We ran r2SCAN+rVV10 on the reaction C11H19O2* + H2O → Hthd + OH* at a full inhibitor layer of 2,2,6,6-tetramethyl-3,5-heptanedione (enol) (bound by Hthd + OH* → C11H19O2* + H2O; 1.4 per nm²) on amorphous SiO2 with 4.1 OH per nm² (1.45 nm² cell) (remark: one patch of a glass that a learned potential made; the reference surface relaxed to a lower form; the slab has a lower form) and found that its product-state length of the newly formed O–Si bond is 1.62 Å.